Simulation summary

crystal; system; method; remark; isotropic ²⁹Si hyperfine coupling a [MHz]; axial ²⁹Si hyperfine coupling b (A∥ = a + 2b) [MHz]
c-silicon; substitutional gold atom adjacent to a hydrogen interstitial, charge +1, spin 1/2, about C1 symmetry, nucleus: Si with 4 Si at 2.36 to 2.37 Å, 3.8 Å from the atom with the most spin; HSE06; the isotropic part lacks core polarization; -15.2; -4.08